GeHgSe (Pmn21, no. 31), (110) face, 13.3 Å slab
functional: r2SCAN
remark: doubtful: it includes the strain energy of another functional's geometry
surface formation energy: 0.20 J/m2

Ga3Sr2 (Cmcm, no. 63), (001) face, 10.8 Å slab
functional: MACE-MPA-0 (machine-learned potential)
surface formation energy: 0.71 J/m2

TiNbC2 (P4/mmm), (110) surface, 8.8 Å film
functional: rev-vdW-DF2
remark: doubtful: it includes the strain energy of another functional's geometry
surface formation energy: 1.80 J/m2

CS2Se3Y6 (C2/m, no. 12), (100) face, 9.5 Å slab
functional: LDA
remark: doubtful: it includes the strain energy of another functional's geometry
surface formation energy: 1.44 J/m2

Lu2MgO6Ti (P21/c, no. 14), (010) face, 8.3 Å slab
functional: r2SCAN+rVV10
surface formation energy: 1.74 J/m2

Se4Ti3 (C2/m, no. 12), (010) face, 5.2 Å slab
functional: PBEsol
surface formation energy: 0.85 J/m2

Cl6Cs2NaTi (Fm-3m, no. 225), (110) face, 14.6 Å slab
functional: vdW-DF2
remark: doubtful: it includes the strain energy of another functional's geometry
surface formation energy: 0.31 J/m2

BaNiGe (Pnma), (100) surface, 11.7 Å film
functional: optB88-vdW
remark: doubtful: it includes the strain energy of another functional's geometry
surface formation energy: 0.84 J/m2

ordered MoP1.5As0.5 (Cm, no. 8), (010) face, 4.7 Å slab
functional: r2SCAN
surface formation energy: 2.15 J/m2

CuGaZn3 (Cmcm, no. 63), (100) face, 6.4 Å slab
functional: r2SCAN
surface formation energy: 0.92 J/m2

CdZn4Se4Te (I-4m2), (100) surface, 4.1 Å film
functional: mBEEF
remark: doubtful: it includes the strain energy of another functional's geometry
surface formation energy: 0.24 J/m2

GaSe2Y (R-3m, no. 166), (11-20) face, 10.1 Å slab
functional: WC
remark: doubtful: it includes the strain energy of another functional's geometry
surface formation energy: 0.78 J/m2

As2BaSc2 (I4/mmm, no. 139), (101) face, 4.2 Å slab
functional: PBEsol
surface formation energy: 0.88 J/m2

Co2CuNi3 (P-3m1, no. 164), (0001) face, 18.2 Å slab
functional: SOGGA
remark: doubtful: it includes the strain energy of another functional's geometry
surface formation energy: 2.23 J/m2

AuCsF6 (R-3, no. 148), (11-20) face, 11.9 Å slab
functional: r2SCAN
surface formation energy: 0.10 J/m2

AuMg4PdPt2 (R-3m, no. 166), (10-10) face, 5.2 Å slab
functional: PBEsol
surface formation energy: 1.39 J/m2